crystal, case, theory, remark, transition level above valence band of 4H-SiC (0/-1) [eV], transition level below conduction band of 4H-SiC (0/-1) [eV], transition level above valence band of amorphous SiO2 (0/-1) [eV], transition level below conduction band of amorphous SiO2 (0/-1) [eV], transition level above valence band of 4H-SiC (-1/-2) [eV], transition level below conduction band of 4H-SiC (-1/-2) [eV]
vacancy on the C sublattice near the nitrided SiO2/4H-SiC interface on the polar faces, "0.8 Å into the 4H-SiC from interface 2, the C face, (000-1), of 4H-SiC against nitrided SiO2, at a site bonded to 1 O + 3 Si", HSE06, one site in one model; one charge is only metastable; this method missed its lab check, 3.33, -0.19, 5.60, 1.87, 3.42, -0.29